Calculated properties

DFT-PBEsol predicts that a (100) slab of KNi2Se2 [I4/mmm] (7.8 Å slab) has a surface energy of 0.43 J/m2.